Simulation summary

Na2HgSiSe4 [I-42m] / HSE06 hybrid DFT / calculated band gap 2.25 eV
MgZrMo3O12 [Pna21] / HSE06 hybrid DFT / calculated band gap 5.05 eV
MgCu8 [I4/mmm] / r2SCAN meta-GGA / calculated band gap 0.00 eV
Ca3N2 [Ia-3] / HSE06 hybrid DFT / calculated band gap 2.05 eV [lab value: band gap = 1.55 eV (α, anti-bixbyite)]